{"formula": "amorphous indium gallium zinc oxide with an atomic ratio of In:Ga:Zn = 4:1:1", "case": "In atom (bonded to 6 O; 3.34 Å from the defect) at an O vacancy (charge +2; the missing O was bonded to 3 In and 1 Ga; nearest metals Ga at 1.6 Å, In at 2.1 Å, In at 2.5 Å, In at 2.8 Å and In at 3.3 Å)", "xc": "HSE06 on r2SCAN geometries", "remark": "such values missed their lab check, which had only other elements; a learned potential made the glass", "¹¹⁵In quadrupolar coupling constant C_Q [MHz]": -84}
{"formula": "GaAs:Ge (F-43m, N_Ge = 8.1×10²⁰ cm⁻³, 3.7% of As sites)", "case": "neutral dopants arranged periodically, fixed undoped r2SCAN cell, without spin-orbit interaction", "xc": "HSE06 on r2SCAN geometries", "remark": "not checked against measurements", "position of the L conduction-band minimum relative to Ec before doping [eV]": 0.405, "dopant-induced change in the L-valley offset from the conduction band edge [eV]": -0.016}